{"formula": "the aqueous cleavage of the Ge-Ge bond of Ge(SiH3)2(OH)-GeH3 (a cluster model of SiGe) by HF", "case": "3 further explicit waters, etchant at 1 mol/L, direct path with no adduct", "xc": "PBE0-D3(BJ)/SMD//B3LYP-D4", "remark": "this method missed its lab check; the change with temperature is unreliable; ωB97M-V's barriers for Ge and SiGe are far above those from measured etch rates", "log10 of the per-bond transition state theory rate in s⁻¹ at 80 °C in 1 M etchant": -9.2}
{"formula": "Ge-Si bond oxidation in an aqueous medium with H2O2 as the oxidizing agent (SiGe represented by a Ge(SiH3)(OH)2-SiH3 cluster)", "case": "2 extra explicit H2O, [etchant] = 1 M, multistep oxidation pathway", "xc": "r²SCAN-D4/SMD//B3LYP-D4", "remark": "this method missed its lab check; the change with temperature is unreliable; ωB97M-V's barriers for Ge and SiGe are far above those from measured etch rates", "log10 of the per-bond transition state theory rate in s⁻¹ at 80 °C in 1 M etchant": 1.3}
{"formula": "the aqueous cleavage of the Ge-O bond of Ge(OH)3-OGe(OH)3 (a cluster model of GeO2) by HO2⁻ (keeping its O-O bond)", "case": "3 further explicit waters, etchant at 1 mol/L, associative path", "xc": "PBE0-D3(BJ)/SMD//B3LYP-D4", "remark": "this method missed its lab check; the change with temperature is unreliable", "log10 of the per-bond transition state theory rate in s⁻¹ at 80 °C in 1 M etchant": 7.2}
{"formula": "cleavage of the Ge-H bond in Ge(OH)3-H by aqueous F⁻", "case": "1 M etchant, 3 more waters treated explicitly, associative channel", "xc": "r²SCAN-D4/SMD//B3LYP-D4", "remark": "this method missed its lab check; the change with temperature is unreliable; ωB97M-V's barriers for Ge and SiGe are far above those from measured etch rates", "log10 of the per-bond transition state theory rate in s⁻¹ at 80 °C in 1 M etchant": -7.1}
{"formula": "silicon nitride wet-etch step in which water, aided by HF, cleaves the Si-N bond of the model cluster Si(OH)3-NH2 in aqueous solution", "case": "1 M etchant, 3 more waters treated explicitly, associative channel", "xc": "r²SCAN-D4/SMD//B3LYP-D4", "remark": "this method missed its lab check; the change with temperature is unreliable; another path, with a much lower barrier, may be taken instead; ωB97M-V's Si-N barriers are far below those from measured etch rates", "log10 of the per-bond transition state theory rate in s⁻¹ at 80 °C in 1 M etchant": 10.5}
{"formula": "aqueous cleavage of the Si-Sb bond of SiH2(OH)-SbH2 (a cluster model of antimony-doped silicon) by HF", "case": "1 M etchant, 3 more waters treated explicitly, associative channel", "xc": "DLPNO-CCSD(T)/CBS//B3LYP-D4 plus ωB97M-V/SMD solvation", "remark": "this method missed its lab check; the change with temperature is unreliable", "log10 of the per-bond transition state theory rate in s⁻¹ at 80 °C in 1 M etchant": 0.9}
{"formula": "hydrolysis of the Si–N bond in the silicon nitride cluster model Si(OH)3-NHSi(OH)3 by water in aqueous solution", "case": "+3 explicit H2O, pure H2O, associative", "xc": "ωB97M-V/C-PCM//B3LYP-D4", "remark": "this method missed its lab check; the change with temperature is unreliable; ωB97M-V's Si-N barriers are far below those from measured etch rates", "lg(k/s⁻¹) per bond from Eyring theory in pure H2O at 80 °C": -1.1, "lg(k/s⁻¹) per bond from Eyring theory in pure H2O at 160 °C": -0.6}
{"formula": "the aqueous cleavage of the In-Sb bond of In(OH)2(H2O)-SbH2 (a cluster model of InSb) by acid hydrolysis with H3O⁺", "case": "3 further explicit waters, etchant at 1 mol/L, hydrolysis", "xc": "r²SCAN-D4/SMD//B3LYP-D4", "remark": "this method missed its lab check; the change with temperature is unreliable; the metal has fewer neighbors than in many solids, so may react far more easily than its film; the metal may hold too few waters; ωB97M-V's barriers on metals are below measured ones", "log10 of the per-bond transition state theory rate in s⁻¹ at 80 °C in 1 M etchant": -4.3, "log10 of the per-bond transition state theory rate in s⁻¹ at 160 °C in 1 M etchant": -1.0}
{"formula": "aqueous reaction Si(OH)3-OH + HF2⁻ (Si–O bond scission)", "case": "1 further explicit water, etchant at 1 mol/L, associative path", "xc": "ωB97M-V/C-PCM//B3LYP-D4", "remark": "this method missed its lab check; the change with temperature is unreliable; with so few waters the separated reactants lie too high, so the etchant seems too reactive", "log10 of the per-bond transition state theory rate in s⁻¹ at 80 °C in 1 M etchant": 6.0}
{"formula": "aqueous cleavage of the Si-Si bond of Si(SiH3)(NH2)(OH)-SiH3 (a cluster model of silicon with nitrogen) by OH⁻", "case": "1 M etchant, 3 more waters treated explicitly, associative channel", "xc": "PBE0-D3(BJ)/SMD//B3LYP-D4", "remark": "this method missed its lab check; the change with temperature is unreliable", "log10 of the per-bond transition state theory rate in s⁻¹ at 80 °C in 1 M etchant": 4.8}
{"formula": "H2PO4⁻-mediated Si–O bond scission in the SiO2 model cluster Si(OSiH3)(OH)2-OSiH3 in water", "case": "1 M etchant, 3 more waters treated explicitly, associative channel", "xc": "r²SCAN-D4/SMD//B3LYP-D4", "remark": "this method missed its lab check; the change with temperature is unreliable", "log10 of the per-bond transition state theory rate in s⁻¹ at 80 °C in 1 M etchant": 4.2, "log10 of the per-bond transition state theory rate in s⁻¹ at 160 °C in 1 M etchant": 3.8}
{"formula": "aqueous-phase Si–C scission by HF in the SiF3-CH(SiH3)2 cluster model of SiC or SiCO", "case": "1 M etchant, 3 more waters treated explicitly, associative channel", "xc": "LC-ωPBE-D3(BJ)/SMD//B3LYP-D4", "remark": "this method missed its lab check; the change with temperature is unreliable", "log10 of the per-bond transition state theory rate in s⁻¹ at 80 °C in 1 M etchant": -10.7}
{"formula": "Si–C acid hydrolysis by H3O⁺(aq) in SiC or SiCO modeled as a Si(CH2SiH3)(OH)2-CH2SiH3 cluster", "case": "extra explicit H2O: 3, etchant: 1 mol/L, pathway: direct, no adduct", "xc": "ωB97M-V/C-PCM//B3LYP-D4", "remark": "this method missed its lab check; the change with temperature is unreliable; a lower path may exist; probably too high, as the hydronium must stay beside the bond", "log10 of the per-bond transition state theory rate in s⁻¹ at 80 °C in 1 M etchant": -11.5, "log10 of the per-bond transition state theory rate in s⁻¹ at 160 °C in 1 M etchant": -8.9}
{"formula": "Si(SiH3)3-H + H3PO4 (Si-H cleavage in water, Si cluster model)", "case": "extra explicit H2O: 3, etchant: 1 mol/L, pathway: direct, no adduct", "xc": "r²SCAN-D4/SMD//B3LYP-D4", "remark": "this method missed its lab check; the change with temperature is unreliable", "log10 of the per-bond transition state theory rate in s⁻¹ at 80 °C in 1 M etchant": -4.6, "log10 of the per-bond transition state theory rate in s⁻¹ at 160 °C in 1 M etchant": -2.9}
{"formula": "HF-induced splitting of GaCl2(H2O)-NH2 (GaN model cluster) at its Ga–N bond under aqueous conditions", "case": "3 additional explicit water molecules, 1 M etchant, pathway in which the metal first binds the incoming group", "xc": "PBE0-D3(BJ)/SMD//B3LYP-D4", "remark": "this method missed its lab check; the change with temperature is unreliable; the metal has fewer neighbors than in many solids, so may react far more easily than its film; the metal may hold too few waters; ωB97M-V's barriers on metals are below measured ones", "log10 of the per-bond transition state theory rate in s⁻¹ at 80 °C in 1 M etchant": 4.2}
{"formula": "aqueous cleavage of the Ge-Si bond of Ge(OSiH3)3-SiH3 (a cluster model of SiGe under its native oxide) by F⁻", "case": "1 M etchant, 3 more waters treated explicitly, associative channel", "xc": "LC-ωPBE-D3(BJ)/SMD//B3LYP-D4", "remark": "this method missed its lab check; the change with temperature is unreliable; B3LYP-D4 and ωB97M-V disagree, so the saddle may be misplaced; ωB97M-V's barriers for Ge and SiGe are far above those from measured etch rates", "log10 of the per-bond transition state theory rate in s⁻¹ at 80 °C in 1 M etchant": -15.8}
{"formula": "aqueous cleavage of the B-O bond of [B(OH)2(OOH)-OH]⁻ by H2O2 (keeping its O-O bond)", "case": "dissociative route in 1 M etchant with 3 extra explicit solvent waters", "xc": "DLPNO-CCSD(T)/CBS//B3LYP-D4 plus ωB97M-V/SMD solvation", "remark": "this method missed its lab check; the change with temperature is unreliable", "log10 of the per-bond transition state theory rate in s⁻¹ at 80 °C in 1 M etchant": 0.7}
{"formula": "NH3-induced splitting of SiF3-OSiH3 (SiO2 model cluster) at its Si–O bond under aqueous conditions", "case": "1 M etchant, 3 more waters treated explicitly, associative channel", "xc": "PBE0-D3(BJ)/SMD//B3LYP-D4", "remark": "this method missed its lab check; the change with temperature is unreliable", "log10 of the per-bond transition state theory rate in s⁻¹ at 80 °C in 1 M etchant": 1.0}
{"formula": "aqueous cleavage of the Ge-O bond of Ge(GeH3)3-OH (a cluster model of germanium) by H2O2 (keeping its O-O bond)", "case": "1 M etchant, 3 more waters treated explicitly, associative channel", "xc": "ωB97M-V/C-PCM//B3LYP-D4", "remark": "this method missed its lab check; the change with temperature is unreliable", "log10 of the per-bond transition state theory rate in s⁻¹ at 80 °C in 1 M etchant": -5.6}
{"formula": "H3PO4-mediated Si–N bond hydrolysis in Si(CH3)(OH)2–NHSiH3 (SiCN cluster model) in water", "case": "1 M etchant, 3 more waters treated explicitly, associative channel", "xc": "LC-ωPBE-D3(BJ)/SMD//B3LYP-D4", "remark": "this method missed its lab check; the change with temperature is unreliable; ωB97M-V's Si-N barriers are far below those from measured etch rates", "log10 of the per-bond transition state theory rate in s⁻¹ at 80 °C in 1 M etchant": 4.4, "log10 of the per-bond transition state theory rate in s⁻¹ at 160 °C in 1 M etchant": 3.9}
{"formula": "the aqueous cleavage of the Si-Si bond of Si(SiH3)(PH2)(OH)-SiH3 (a cluster model of silicon with phosphorus) by HF2⁻", "case": "3 further explicit waters, etchant at 1 mol/L, associative path", "xc": "PBE0-D3(BJ)/SMD//B3LYP-D4", "remark": "this method missed its lab check; the change with temperature is unreliable", "log10 of the per-bond transition state theory rate in s⁻¹ at 80 °C in 1 M etchant": -0.5}
{"formula": "water attack on cluster-modeled SiO2 (SiF3-OSi(OH)F2) with Si-O bond rupture in aqueous solution", "case": "+3 explicit H2O, pure H2O, associative", "xc": "ωB97M-V/C-PCM//B3LYP-D4", "remark": "this method missed its lab check; the change with temperature is unreliable", "lg(k/s⁻¹) per bond from Eyring theory in pure H2O at 80 °C": 7.7, "lg(k/s⁻¹) per bond from Eyring theory in pure H2O at 160 °C": 6.9}
{"formula": "oxidation of the Si–C bond in Si(OSiH3)3-CH3 (a cluster model of a low-k organosilicate dielectric) by aqueous H2SO5", "case": "3 extra waters included explicitly, relative to the preassociated etchant at 1 M, multistep oxidation path", "xc": "r²SCAN-D4/SMD//B3LYP-D4", "remark": "this method missed its lab check; the change with temperature is unreliable", "log10 k (Eyring, per bond, k in s⁻¹, 80 °C, 1 M preassociated etchant)": -6.7, "log10 k (Eyring, per bond, k in s⁻¹, 130 °C, 1 M preassociated etchant)": -5.6}
{"formula": "the aqueous cleavage of the Si-N bond of Si(NH2)3-NHSi(NH2)3 (a cluster model of silicon nitride) by HF", "case": "3 further explicit waters, etchant at 1 mol/L, associative path", "xc": "ωB97M-V/C-PCM//B3LYP-D4", "remark": "this method missed its lab check; the change with temperature is unreliable; probably overstates the barrier, as another protonated group would leave first; ωB97M-V's Si-N barriers are far below those from measured etch rates", "log10 of the per-bond transition state theory rate in s⁻¹ at 80 °C in 1 M etchant": 4.1}
{"formula": "the aqueous cleavage of the Sn-O bond of Sn(OH)3-OSn(OH)3 (a cluster model of SnO2) by H3PO4", "case": "3 further explicit waters, etchant at 1 mol/L, a path on which the metal first binds the new group", "xc": "LC-ωPBE-D3(BJ)/SMD//B3LYP-D4", "remark": "this method missed its lab check; the change with temperature is unreliable; rough, as its top isn't a saddle; the metal has fewer neighbors than in many solids, so may react far more easily than its film; the metal may hold too few waters; ωB97M-V's barriers on metals are below measured ones; forms with a further bridge, which can be much lower, were left out", "log10 of the per-bond transition state theory rate in s⁻¹ at 80 °C in 1 M etchant": 6.2, "log10 of the per-bond transition state theory rate in s⁻¹ at 160 °C in 1 M etchant": 7.3}
{"formula": "the aqueous cleavage of the Si-H bond of SiH(GeH3)F-H (a cluster model of SiGe) by water", "case": "3 further explicit waters, in pure water, associative path", "xc": "PBE0-D3(BJ)/SMD//B3LYP-D4", "remark": "this method missed its lab check; the change with temperature is unreliable", "lg(k/s⁻¹) per bond from Eyring theory in pure H2O at 80 °C": 2.1, "lg(k/s⁻¹) per bond from Eyring theory in pure H2O at 160 °C": 2.8}
{"formula": "wet-etch step in which aqueous NH2OH, reacting through its O, breaks the Ga-O bond of Ga(OH)2(H2O)-OGa(OH)2(H2O) (cluster model for Ga2O3)", "case": "3 additional explicit water molecules, 1 M etchant, pathway in which the metal first binds the incoming group", "xc": "LC-ωPBE-D3(BJ)/SMD//B3LYP-D4", "remark": "this method missed its lab check; the change with temperature is unreliable; the metal has fewer neighbors than in many solids, so may react far more easily than its film; the metal may hold too few waters; ωB97M-V's barriers on metals are below measured ones; forms with a further bridge, which can be much lower, were left out", "log10 of the per-bond transition state theory rate in s⁻¹ at 80 °C in 1 M etchant": 7.3}
{"formula": "Si-O bond breaking (Al silicate cluster: Si(OH)3-OAl(OH)2(H2O), etchant: H3PO4, solvent: water)", "case": "1 M etchant, 3 more waters treated explicitly, associative channel", "xc": "ωB97M-V/C-PCM//B3LYP-D4", "remark": "this method missed its lab check; the change with temperature is unreliable; the metal has fewer neighbors than in many solids, so may react far more easily than its film; the metal may hold too few waters; forms with a further bridge, which can be much lower, were left out", "log10 of the per-bond transition state theory rate in s⁻¹ at 80 °C in 1 M etchant": 3.5, "log10 of the per-bond transition state theory rate in s⁻¹ at 160 °C in 1 M etchant": 3.0}
{"formula": "Si–O bond scission in Si(CH3)2(OH)–OSiH3 (low-k SiCOH cluster model) by HF together with H3O⁺ in water", "case": "1 M pre-complexed etchant, +3 explicit H2O, direct reaction, no adduct formed", "xc": "ωB97M-V/C-PCM//B3LYP-D4", "remark": "this method missed its lab check; the change with temperature is unreliable", "log10 k (Eyring, per bond, k in s⁻¹, 80 °C, 1 M preassociated etchant)": -2.2}
{"formula": "aqueous cleavage of the Ge-S bond of Ge(OH)3-SGeH3 (a cluster model of sulfur-passivated germanium) by HCl", "case": "associative reaction path, 1 M etchant as a preformed complex, 3 added explicit waters", "xc": "ωB97M-V/C-PCM//B3LYP-D4", "remark": "this method missed its lab check; the change with temperature is unreliable", "log10 k (Eyring, per bond, k in s⁻¹, 80 °C, 1 M preassociated etchant)": 1.9}
{"formula": "oxidation by aqueous Cl2 of the Si–Si bond in silicon modeled as a SiH(SiH3)2–SiH3 cluster", "case": "concerted oxidation with 3 additional explicit waters, etchant concentration 1 mol L⁻¹", "xc": "ωB97M-V/C-PCM//B3LYP-D4", "remark": "this method missed its lab check; the change with temperature is unreliable", "log10 of the per-bond transition state theory rate in s⁻¹ at 80 °C in 1 M etchant": -3.9}
{"formula": "aqueous cleavage of the Hf-O bond of Hf(OH)3-OY(OH)2(H2O) (a cluster model of doped or mixed HfO2) by water", "case": "microsolvated by 3 additional waters, hydrolysis in pure water", "xc": "LC-ωPBE-D3(BJ)/SMD//B3LYP-D4", "remark": "this method missed its lab check; the change with temperature is unreliable; the metal has fewer neighbors than in many solids, so may react far more easily than its film; the metal may hold too few waters; ωB97M-V's barriers on metals are below measured ones; forms with a further bridge, which can be much lower, were left out", "lg(k/s⁻¹) per bond from Eyring theory in pure H2O at 80 °C": 3.6, "lg(k/s⁻¹) per bond from Eyring theory in pure H2O at 160 °C": 5.1}